Crystal & System & Method & Remark & Thermodynamic charge-state transition energy (+1/0) measured from the valence band top of 4H-SiC [eV] & Thermodynamic charge-state transition energy (0/-1) measured from the valence band top of 4H-SiC [eV] \\
\hline
a Si dangling bond (backed by two C and one N) with Al in place of the Si near the interface of nitrided SiO2 on 4H-SiC(11-20) & 0.7 Å into the 4H-SiC from interface 2 & HSE & one site in one model; one charge is only metastable; this method missed its lab check & -1.59 & 3.23 \\